Calculated properties

r2SCAN+rVV10 predicts that VIr3(100) covered by Hf3Te2(001) has a work of separation of 2.53 J/m², a shortest distance across of 2.65 Å and a contact potential of -1.11 eV.
r2SCAN+rVV10 gives InSe(0001) (P63/mmc) covered by Al(110) (remark: this method failed a lab check: work of separation) a work of separation of 0.326 J/m².
r2SCAN+rVV10 with HSE06 band edges gives Tl(0001) bonded to Sr-terminated SrHfO3(010) an electron barrier of 2.73 eV.
r2SCAN+rVV10 with HSE06 band edges predicts that the ZnTe(110)/SiC(110) (F-43m) heterointerface has a valence offset (film less substrate) of 0.976 eV and a conduction offset (film less substrate) of 0.787 eV.
r2SCAN+rVV10 predicts that I41/amd Sn(101) on P-3m1 La2O3(0001) has a shortest distance across of 2.25 Å and an interface dipole of 1.10 eV.
r2SCAN+rVV10 gives Pt3Te4(0001) covered by Pd2Ge(10-10) a work of separation of 1.47 J/m², a shortest distance across of 2.62 Å and a contact potential of -0.0893 eV.
r2SCAN+rVV10 with HSE06 band edges predicts that Fm-3m Ag(111) on Pnma SrH2(100), fit 2 (remark: this method failed a lab check: a barrier's change between two metals on one substrate) has an electron barrier of 1.34 eV and a hole barrier of 2.87 eV.
HSE06 + spin-orbit coupling predicts that the interface of InP with In0.625Ga0.375P, coherently strained to (110)-oriented In0.625Ga0.375P has an electron barrier from the first layer into the second of 0.119 eV, a hole barrier from the first layer into the second of 0.188 eV, a computed first layer's gap of 1.41 eV and a computed second layer's gap of 1.72 eV.